Computed values

[r2SCAN] tetragonal lithium iron arsenide (P4/nmm): electrons per atom (filled shells, Fe 3d) = 6.7, band centre from the Fermi level (filled shells, Fe 3d) = -3.01 eV, electrons per atom (filled shells, As 4s) = 1.7, band centre from the Fermi level (filled shells, As 4s) = -11.52 eV, electrons per atom (filled shells, As 4p) = 4.3, band centre from the Fermi level (filled shells, As 4p) = -3.46 eV
[r2SCAN] triclinic V₅Ti (P1̄): electrons per atom (filled shells, Ti 3d) = 3.0, band centre from the Fermi level (filled shells, Ti 3d) = -1.60 eV, electrons per atom (filled shells, V 3d) = 4.0, band centre from the Fermi level (filled shells, V 3d) = -1.51 eV
[r2SCAN] rhombohedral GaIn₂Ca₄ (R3̄m): electrons per atom (filled shells, Ga 4p) = 2.5, band centre from the Fermi level (filled shells, Ga 4p) = -1.61 eV
[r2SCAN] rhombohedral Mo₆V (R3̄m): electrons per atom (filled shells, V 3d) = 3.8, band centre from the Fermi level (filled shells, V 3d) = -1.93 eV, electrons per atom (filled shells, Mo 4d) = 5.2, band centre from the Fermi level (filled shells, Mo 4d) = -2.82 eV
[r2SCAN+rVV10] triclinic C₂₈H₂₆N₄NiO₁₀ (P1̄): electrons per atom (filled shells, C 2p) = 2.6, band centre from the valence band top (filled shells, C 2p) = -5.51 eV, electrons per atom (filled shells, O 2p) = 4.7, band centre from the valence band top (filled shells, O 2p) = -4.07 eV
[r2SCAN+rVV10] orthorhombic TiBa₃As₃ (Cmce): electrons per atom (filled shells, As 4p) = 4.6, band centre from the Fermi level (filled shells, As 4p) = -2.69 eV
[r2SCAN+U] triclinic CoCa₂Te₄O₁₀Cl₂ (P1̄): electrons per atom (filled shells, Cl 3p) = 5.7, band centre from the valence band top (filled shells, Cl 3p) = -1.66 eV, electrons per atom (filled shells, O 2p) = 5.1, band centre from the valence band top (filled shells, O 2p) = -3.04 eV
[r2SCAN] Y3PtAl5 (P-62m): electrons per atom (filled shells, Y 4d) = 2.1, band centre from the Fermi level (filled shells, Y 4d) = -2.12 eV, electrons per atom (filled shells, Pt 5d) = 8.9, band centre from the Fermi level (filled shells, Pt 5d) = -3.94 eV, electrons per atom (filled shells, Al 3p) = 2.3, band centre from the Fermi level (filled shells, Al 3p) = -2.70 eV
[r2SCAN] BaCaLa2Ir (P4/mmm): electrons per atom (filled shells, Ir 5d) = 8.1, band centre from the Fermi level (filled shells, Ir 5d) = -2.69 eV
[r2SCAN] LaAgAs2 (Fmm2): electrons per atom (filled shells, La 5d) = 2.1, electrons per atom (filled shells, La 4f) = 0.2, band centre from the Fermi level (filled shells, La 4f) = -1.49 eV, electrons per atom (filled shells, Ag 4d) = 9.8, band centre from the Fermi level (filled shells, Ag 4d) = -4.56 eV, electrons per atom (filled shells, As 4s) = 1.6
[r2SCAN+rVV10] ZnSbN (Cm): electrons per atom (filled shells, Zn 3d) = 10, band centre from the Fermi level (filled shells, Zn 3d) = -7.60 eV, electrons per atom (filled shells, Sb 5s) = 1.9, band centre from the Fermi level (filled shells, Sb 5s) = -8.89 eV, electrons per atom (filled shells, Sb 5p) = 3.8, band centre from the Fermi level (filled shells, Sb 5p) = -2.50 eV
[r2SCAN] orthorhombic IrRhPdS₄ (Imma): electrons per atom (filled shells, Pd 4d) = 9.0, band centre from the Fermi level (filled shells, Pd 4d) = -2.83 eV, electrons per atom (filled shells, Rh 4d) = 7.9, band centre from the Fermi level (filled shells, Rh 4d) = -2.87 eV, electrons per atom (filled shells, Ir 5d) = 7.5, band centre from the Fermi level (filled shells, Ir 5d) = -3.23 eV
[r2SCAN+rVV10] triclinic C₁₆H₁₂N₈S₂ (P1̄): electrons per atom (filled shells, S 3p) = 3.8, band centre from the valence band top (filled shells, S 3p) = -4.05 eV
[r2SCAN] Hf3Sn (P63/mmc): electrons per atom (filled shells, Hf 5d) = 3.1, band centre from the Fermi level (filled shells, Hf 5d) = -1.92 eV, electrons per atom (filled shells, Sn 5s) = 1.2, band centre from the Fermi level (filled shells, Sn 5s) = -8.53 eV, electrons per atom (filled shells, Sn 5p) = 3.0, band centre from the Fermi level (filled shells, Sn 5p) = -3.45 eV
[r2SCAN] tetragonal AgKRb₂F₆ (I4/m): electrons per atom (filled shells, F 2p) = 5.7, band centre from the valence band top (filled shells, F 2p) = -2.13 eV
[r2SCAN+rVV10] triclinic C₁₀H₂₀Cl₂CuN₄O₁₀ (P1̄): electrons per atom (filled shells, C 2p) = 2.4, band centre from the valence band top (filled shells, C 2p) = -5.55 eV, electrons per atom (filled shells, O 2p) = 4.9, band centre from the valence band top (filled shells, O 2p) = -3.74 eV, electrons per atom (filled shells, Cl 3p) = 5.0, band centre from the valence band top (filled shells, Cl 3p) = -3.29 eV